According to r2SCAN meta-GGA, vacancy-trapped boron in Ta (Im-3m) (remark: not checked against measurements) has a log10 of the vacancy-to-host-atom ratio at which half of the boron is trapped at 100 °C of -17.7, a log10 of the vacancy-to-host-atom ratio at which half of the boron is trapped at 400 °C of -10.5 and a log10 of the vacancy-to-host-atom ratio at which half of the boron is trapped at 800 °C of -7.2. According to RPBE on rescaled r2SCAN geometries, B at a vacancy trap on the Mo sublattice of MoN (Pnma) (remark: not checked against measurements) has a log10 of the vacancy-to-host-atom ratio at which half of the boron is trapped at 100 °C of -31.2, a log10 of the vacancy-to-host-atom ratio at which half of the boron is trapped at 400 °C of -17.2 and a log10 of the vacancy-to-host-atom ratio at which half of the boron is trapped at 800 °C of -10.6.